{"compound": "Ti₃Nb₂C₄", "space_group": "C2/m, No. 12", "system": "-1.2% (010) biaxial strain", "method": "r²SCAN", "cell parameter a [Å]": 10.11, "unit-cell parameter b [Å]": 3.131, "lattice constant c [Å]": 7.463, "theoretical density [g/cc]": 6.077, "mean nearest-neighbor separation [Å]": 2.107, "shortest Nb nearest-neighbour distance [Å]": 2.125}
{"compound": "Cu₂ZnGeTe₄", "space_group": "Aem2, No. 39", "method": "MACE-MPA-0 (machine-learned potential)", "V/N [A^3/atom]": 28.4}
{"compound": "C₁₈H₄I₄N₄S₄", "space_group": "P-1, No. 2", "system": "at 6 gigapascals", "method": "r2SCAN+rVV10", "maximum first-shell bond length around nitrogen [Å]": 1.361, "ΔV/V0 [%]": -19.80}
{"compound": "Mn₃Fe₂Pd", "space_group": "P3m1, No. 156", "system": "with the lattice vectors of Mn₃Fe₂Ni", "method": "r²SCAN", "remark": "doubtful: a control may not isolate what it is meant to, or may not be quite as described", "C13 [GPa]": 95.56, "C33 [GPa]": 367.2, "C44 [GPa]": 68.24, "max. atomic spin moment ms [μ_B]": 3.599}
{"compound": "V2Pd3", "space_group": "I4/mmm", "system": "+1.5% uniaxial strain along [110]", "method": "PET-MAD-S 1.6 (machine-learned potential)", "V/N [A^3/atom]": 14.2}
{"compound": "Al2NbVO8", "space_group": "Pmma", "system": "+1.2% biaxial strain in the (001) plane", "method": "PBEsol", "calculated band gap [eV]": 2.97}
{"compound": "CdH₁₂TeO₉", "space_group": "R3, No. 146", "method": "r²SCAN", "lowest zone-center optical phonon frequency (negative if imaginary) [1/cm]": 55.67}
{"compound": "In₅As₂Sb₃", "space_group": "R3m, No. 160", "system": "with the lattice vectors of Ga₅As₂Sb₃", "method": "r²SCAN", "mean nearest-neighbor separation [Å]": 2.549, "mean distance between the indium site and the 4 closest atoms [Å]": 2.583}